DFT results

MgPd$_{4}$Au [Cmmm] / r²SCAN / calculated bandgap: 0.00 eV
Gd3BiO4Br4 [Amm2] / HSE / calculated bandgap: 4.86 eV